Simulation summary

monoclinic ZrO₂, Os replacing Zr (Os_Zr), q = +1, S = 3/2, approximately C1 symmetry
functional: PBEsol on HSE06 geometries
net spin magnetization summed over all O sites: 0.99 electrons
net spin magnetization summed over all Os sites: 1.91 electrons
net spin magnetization summed over all Zr sites: 0.10 electrons

ZrSiO₄ (space group No. 141), P–Y defect pair (P_Si–Y_Zr), spin-1/2 center with charge +1, near-Cs symmetry
functional: DD-PBE0 on HSE06 geometries
net spin magnetization summed over all O sites: 1.04 electrons
net spin magnetization summed over all P sites: 0.00 electrons
net spin magnetization summed over all Si sites: -0.02 electrons
net spin magnetization summed over all Y sites: -0.01 electrons
net spin magnetization summed over all Zr sites: -0.01 electrons

tetragonal TiSrO₃ (space group No. 140), Re replacing Ti (Re_Ti), charge 0, spin 3/2, about C4h symmetry
functional: r2SCAN on HSE06 geometries
remark: some of the distortion may be the host's own
net spin magnetization summed over all O sites: 0.64 electrons
net spin magnetization summed over all Re sites: 1.76 electrons
net spin magnetization summed over all Sr sites: 0.03 electrons
net spin magnetization summed over all Ti sites: 0.58 electrons